Simulation summary

LaPtBeO (P4/nmm) (partner: MgO(001)) was studied in DFT (r2SCAN), where its adhesion energy per unit area on MgO(001) from r2SCAN DFT equals 1.32 J/m^2 and its wetting ratio on MgO(001) (r2SCAN) equals 0.61. TaRu₄Al₃ (Im-3m) (partner: MgO(001)) was studied in DFT (r2SCAN), where its adhesion energy per unit area on MgO(001) from r2SCAN DFT equals 2.03 J/m^2 and its wetting ratio on MgO(001) (r2SCAN) equals 0.32. Within DFT (r2SCAN), Mn₅B₆ (Cmmm) is found to have an adhesion energy per unit area on MgO(001) from r2SCAN DFT of 1.33 J/m^2 and a wetting ratio on MgO(001) (r2SCAN) of 0.29. Within DFT (r2SCAN), Hf₇CuAl (Cmmm) (partner: MgO(001)) is found to have an adhesion energy per unit area on MgO(001) from r2SCAN DFT of 1.64 J/m^2. Ti2Be (I4/mcm) (partner: MgO(001)) was studied in DFT (r2SCAN), where its adhesion energy per unit area on MgO(001) from r2SCAN DFT equals 1.38 J/m^2, its wetting ratio on MgO(001) (r2SCAN) equals 0.29 and its interface energy with MgO(001) (r2SCAN) equals 2.13 J/m^2. CoNi (Pmma) (partner: MgO(001), face: (0 1 0)) was studied in DFT (r2SCAN), where its adhesion energy per unit area on MgO(001) from r2SCAN DFT equals 1.60 J/m^2 and its wetting ratio on MgO(001) (r2SCAN) equals 0.30. ScTi₃V₄W₄B₈C₄ (Pmm2) was studied in DFT (r2SCAN), where its adhesion energy per unit area on MgO(001) from r2SCAN DFT equals 2.23 J/m^2. TiV₁₁B₈C₄ (Cmmm) (partner: MgO(001)) was studied in DFT (r2SCAN), where its adhesion energy per unit area on MgO(001) from r2SCAN DFT equals 2.41 J/m^2 and its wetting ratio on MgO(001) (r2SCAN) equals 0.42. Sc₄VMo₇B₈C₄ (Amm2) (partner: MgO(001)) was studied in DFT (r2SCAN), where its adhesion energy per unit area on MgO(001) from r2SCAN DFT equals 0.89 J/m^2 and its wetting ratio on MgO(001) (r2SCAN) equals 0.14. Hf4C3N (R-3m) was studied in DFT (r2SCAN), where its adhesion energy per unit area on MgO(001) from r2SCAN DFT equals 0.31 J/m^2, its interface energy with MgO(001) (r2SCAN) equals 2.60 J/m^2 and its wetting ratio on MgO(001) (r2SCAN) equals 0.09. V₃CoB₄ (Pmm2) (partner: MgO(001), face: (0 0 1)) was studied in DFT (r2SCAN), where its adhesion energy per unit area on MgO(001) from r2SCAN DFT equals 2.40 J/m^2 and its wetting ratio on MgO(001) (r2SCAN) equals 0.44. Sc₆Ni₃Bi₄ (P-4m2) (partner: MgO(001)) was studied in DFT (r2SCAN), where its adhesion energy per unit area on MgO(001) from r2SCAN DFT equals 1.66 J/m^2. Within DFT (r2SCAN), Ta₂Be (I4/mcm) (partner: MgO(001)) is found to have an adhesion energy per unit area on MgO(001) from r2SCAN DFT of 1.50 J/m^2 and a wetting ratio on MgO(001) (r2SCAN) of 0.24. Within DFT (r2SCAN), Cr5B6 (Cmmm) (partner: MgO(001)) is found to have an adhesion energy per unit area on MgO(001) from r2SCAN DFT of 2.20 J/m^2 and a wetting ratio on MgO(001) (r2SCAN) of 0.38.